Simulation summary

| crystal | case | functional | remark | result |
|---|---|---|---|---|
| Ca at the symmetric Σ7 [$\bar{1}$11] tilt grain boundary on the (321) plane in bcc Mo | one solute per 0.93 nm² of boundary area | RPBE | only its sign in r2SCAN was checked against measurements | ΔW$_{sep}$ per solute atom (Rice-Wang), solute at the most stable site of either fracture surface, negative for embrittlement -2.48 eV |
| phosphorus atom replacing rhodium at the Σ3 [1$\bar{1}$0](111) symmetric tilt grain boundary in RhAl of CsCl type | one solute per 0.61 nm² of boundary area | r2SCAN | not checked against measurements; the fracture surfaces are metastable | ΔW$_{sep}$ per solute atom (Rice-Wang), solute at the most stable site of either fracture surface, negative for embrittlement -1.87 eV; segregation-induced change in ideal work of fracture per unit area, solute at its most stable site on either fracture surface -0.49 J/m² |